First-principles data

Crystal, Symmetry, System, Method, Result, measured
α-tin monoxide, P4/nmm, -, PBE+D3(BJ), cell parameter a 3.822 Å; lattice parameter c 4.740 Å; density ρ 6.460 g/cm3; mean nearest-neighbour distance 2.235 Å; mean layer spacing 4.740 Å, "a = 3.802, c = 4.836 Å (tetragonal), density = 6.45 g/cm³ (given as specific gravity)"
rhombohedral antimony(III) telluride, R-3m, "substitutional Bi impurity at the Te site (BiTe) (3-fold site), biaxial ε∥ = +3% on (0001), 4.76% Bi", PBE+D3(BJ), cell parameter a 4.402 Å; lattice parameter c 29.11 Å; avg. dopant–NN distance (3 neighbors) 3.081 Å; per-atom volume change ΔV/V0 0.736 %, -
Ti3NiO6, R3, "Mg substituting for Ti (site 3 of 3), 1 in 12", GGA-PBE, cell parameter a 5.071 Å; lattice parameter c 14.06 Å; avg. dopant–NN distance (6 neighbors) 2.111 Å; per-atom volume change ΔV/V0 -0.018 %, -
Hf2Ti3CN4, R-3m, -, r²SCAN, cell parameter a 3.112 Å; lattice parameter c 37.67 Å, -